DFT results

Within r2SCAN+rVV10 on rescaled PBEsol geometries, the [1-10] step on the (110) surface of ruthenium aluminide [Pm-3m, #221] (no reconstruction, monolayer-high) (remark: not checked against measurements; not converged with the slab's thickness or the k-mesh; not resolved from the numerical error) is found to have a prefactor A of the repulsive energy per unit length A/w² between steps a distance w apart of 289 meV Å.
The [001] step on the (110) surface of tungsten [Im-3m, #229] (no reconstruction, monolayer-high) was studied in LDA on rescaled PBEsol geometries (remark: not checked against measurements; not resolved from the numerical error), where its prefactor A of the repulsive energy per unit length A/w² between steps a distance w apart equals -235 meV Å.
The [001] step on the (110) surface of copper [Fm-3m, #225] (no reconstruction, monolayer-high) was studied in RPBE on rescaled PBEsol geometries (remark: not checked against measurements; not resolved from the numerical error), where its prefactor A of the repulsive energy per unit length A/w² between steps a distance w apart equals 30 meV Å.